With r2SCAN+rVV10, we obtain for Ba<sub>2</sub>BiPSn (space group P2<sub>1</sub>/m, monoclinic) an average volume per atom of 38.1 Å^3/atom.
Calculations on FeIrNbNi (space group Pmmm, orthorhombic) with r2SCAN yield a net spin moment of 0.46 μB/atom.
With r2SCAN+rVV10, we obtain for SrTeSe3 (space group Pnma) an average Bader charge of Sr of 1.57 e, an average Bader charge of Te of 0.79 e and an average Bader charge of Se of -0.79 e.
Calculations on Ca5GaGe2 (space group I4/mcm) with r2SCAN yield a rigidity modulus of 25.7 GPa, an elastic modulus of 62.9 GPa, a Poisson's ratio σ of 0.22, a crystallographic density D<sub>x</sub> of 3.06 g/cm3, a bulk modulus of 37.1 GPa and an A^U of 0.40.